Compound & Symmetry & Method & E$_f$ [eV/atom] \\
\hline
Hf2TiN & Immm & DFT (r2SCAN) & -1.0 \\